DFT results

r²SCAN predicts that Li3BaMg intermetallic in C2, no. 5 has a V/N of 30.2 A^3/atom.